{"compound": "indium sesquioxide (In2O3)", "space_group": "#62", "method": "hybrid DFT (HSE06)", "lattice constant a [Å]": 5.779, "lattice constant b [Å]": 3.184, "lattice constant c [Å]": 13.15, "density [g/cm³]": 7.624, "mean distance to the nearest neighbour [Å]": 2.115, "experiment": "In2O3 (phase not stated): density 7.179 g/cm³ (cubic)"}
{"compound": "NiPdIn2", "space_group": "#25", "method": "DFT (r2SCAN)", "lattice constant a [Å]": 3.214, "lattice constant b [Å]": 4.518, "lattice constant c [Å]": 13.49, "density [g/cm³]": 10.04, "mean distance to the nearest neighbour [Å]": 2.724, "shortest distance from Ni to its first shell of neighbours [Å]": 2.667}
{"compound": "CaNiO2", "space_group": "#123", "system": "at 4 gigapascals", "method": "DFT (r2SCAN)", "lattice constant a [Å]": 3.738, "lattice constant c [Å]": 3.158, "density [g/cm³]": 4.921, "mean distance to the nearest neighbour [Å]": 2.013, "shortest distance from Ca to its first shell of neighbours [Å]": 2.447, "longest distance from Ca to its first shell of neighbours [Å]": 2.447}
{"compound": "Co5Pd4Ni", "space_group": "#156", "method": "DFT-PBEsol", "lattice constant a [Å]": 2.614, "lattice constant c [Å]": 20.78, "density [g/cm³]": 10.52, "mean distance to the nearest neighbour [Å]": 2.504}